Computed values

| Formula | Symmetry | Functional | Strongest infrared line [cm-1] | Strongest infrared line's intensity [km/mol] | Total infrared intensity [km/mol] | Highest polar longitudinal frequency [cm-1] |
|---|---|---|---|---|---|---|
| trigonal iron thiogallate | - | r2SCAN+rVV10 and PBEsol+U | 287 | 921 | 1764 | 421 |
| InGaSnO5 | P2/m | r2SCAN | 586 | 612 | 5209 | 766 |